Crystal & Case & Functional & Result \\
\hline
the reactant complex of the gas-phase ligand exchange IrH2F4 + SiH4 → IrH3F3 + SiH3F & doublet & ωB97X-D3(BJ) & Ir-F distance (bond that the reaction breaks) 2.10 Å; Ir-F Mayer bond order (bond that the reaction breaks) 0.32; Si-H distance (bond that the reaction breaks) 1.57 Å; Si-H Mayer bond order (bond that the reaction breaks) 0.71; Ir-H distance (bond that the reaction forms) 3.53 Å; Ir-H Mayer bond order (bond that the reaction forms) 0.00 \\
product complex for the gas-phase ligand-exchange reaction Ir(CH$_3$)$_3$F$_3$ + Al(CH$_3$)$_3$ → Ir(CH$_3$)$_4$F$_2$ + Al(CH$_3$)$_2$F & spin multiplicity 2 & ωB97X-D3(BJ) & Ir-F distance (bond that the reaction breaks) 2.19 Å; Ir-F Mayer bond order (bond that the reaction breaks) 0.21; Al-C distance (bond that the reaction breaks) 3.72 Å; Al-C Mayer bond order (bond that the reaction breaks) 0.00; Ir-C distance (bond that the reaction forms) 2.09 Å; Ir-C Mayer bond order (bond that the reaction forms) 0.95 \\